## monoclinic ordered NiGe0.25Si0.75 in Pm
DFT (PBE) results
mean separation ⟨d⟩ between nickel and its 10 closest neighbors: 2.517 angstrom

## monoclinic platinum nickel palladium silicide Pt6NiPdSi8 in Pm
DFT (PBE) results
mean separation ⟨d⟩ between nickel and its 10 closest neighbors: 2.609 angstrom
mean separation ⟨d⟩ between palladium and its 10 closest neighbors: 2.684 angstrom

## Mg6CoNi2 in P2
DFT (PBEsol) results
mean separation ⟨d⟩ between nickel and its 10 closest neighbors: 2.629 angstrom
mean separation ⟨d⟩ between cobalt and its 10 closest neighbors: 2.628 angstrom

## monoclinic GeNiPdSi in Pm
DFT (PBEsol) results
mean separation ⟨d⟩ between nickel and its 10 closest neighbors: 2.598 angstrom
mean separation ⟨d⟩ between palladium and its 10 closest neighbors: 2.611 angstrom

## monoclinic CoGe4NiPt6Si4 in Cm
DFT (PBE) results
mean separation ⟨d⟩ between nickel and its 10 closest neighbors: 2.638 angstrom
mean separation ⟨d⟩ between cobalt and its 10 closest neighbors: 2.628 angstrom